First-principles data

formula; symmetry; case; theory; remark; result; experiment
Cd3SnSe4; I-42m; -; HSE06 hybrid DFT; -; "lattice parameter along the a axis 6.309 Å; c lattice constant 12.55 Å; calculated density 5.133 g/cc; mean nearest-neighbor separation 2.698 Å; shortest Sn–X distance (X in the first shell) 2.893 Å; distance from Sn to its farthest first-shell neighbor 2.893 Å"; -
Na2CdZn3AlGaS8; P1; -; AM05; -; computed band-gap energy 2.34 eV; -
PdCuBiO; P4/nmm; -; PBEsol+DMFT; -; "largest local d moment surviving at long times in the paramagnet 0.253 μB; highest instantaneous on-site magnetic moment of the d electrons 0.811 μB; quasiparticle mass renormalisation 1.371"; -
BaTa2P2; I4/mmm; -; r2SCAN meta-GGA; -; "ρ_ab (phonon-limited, 300 K) 18.09 μΩ·cm; phonon resistivity ρ_ph parallel to c at T = 300 K 73.71 μΩ·cm; electron-phonon coupling strength λ 0.406; average distance an electron travels between collisions at 300 K 8.208 nm"; -
Si; C2/m; at 0.5 GPa; DFT (PBEsol); -; "lowest optical phonon frequency at Γ (imaginary shown as negative) 67.95 cm-1; mean κ_lat (T = 300 K) 46.93 W m-1 K-1; Tr(κ_L)/3 at 300 K with zero isotopic mass variance 48.34 W m-1 K-1"; Si (diamond cubic, Fd-3m) at ambient pressure: thermal conductivity 150 W/(m K) (300 K)
Ru7Pt; Fmm2; -; TPSS; -; mean density of states in a window of roughly ±0.2 eV centred on E_F 0.875 states/eV per atom; -
Zr4PdPt; P4/mmm; -; r2SCAN+SOC; -; mean atomic volume 20.0 Å3/atom; -
Ge7C; Amm2; +1.6% biaxial strain in the (001) plane; r2SCAN meta-GGA; -; "distance from C to its farthest first-shell neighbor 2.265 Å; strain component in the direction normal to (001) -1.221 %"; -
Cu2CdSiSTe2Se; Cm; +1.2% shear strain between [100] and [010]; DD-r2SCANH; -; computed band-gap energy 1.31 eV; -
Cd5SSeTe3; R3m; -0.8% uniaxial strain along [0001]; DFT (PBEsol); -; lowest optical phonon frequency at Γ (imaginary shown as negative) 20.50 cm-1; -
In4AlGaAs4Sb2; P1; -; r2SCAN meta-GGA; -; Ga–neighbour distance averaged over the 4 closest atoms 2.541 Å; -
BaPt3Si2; P6/mmm; -; PET-OMat-S (machine-learned potential); without LO-TO splitting; ω_max(Γ) 307 cm-1; -
YCo2Ge2; I4/mmm; +1.5% biaxial strain in the (001) plane; HSE06 hybrid DFT; -; lowest optical phonon frequency at Γ (imaginary shown as negative) 142.8 cm-1; -
Ru2PtNi; Cmmm; +2.4% biaxial strain in the (100) plane; AM05; -; mean atomic volume 13.4 Å3/atom; -
Hg2Zn6S5Se3; P3m1; -; r2SCAN meta-GGA; -; lowest optical phonon frequency at Γ (imaginary shown as negative) 11.65 cm-1; -
NbVS3Te; P3m1; -; DFT-LDA; -; mean atomic volume 18.9 Å3/atom; -